crystal, symmetry, functional, remark, formation energy [eV atom⁻¹]
YScGa2O6, P-3, SCAN, doubtful: it includes the strain energy of another functional's geometry, -3.0
TaPtSe3Te, Cm, HSE06+D3(BJ), doubtful: it includes the strain energy of another functional's geometry, -0.5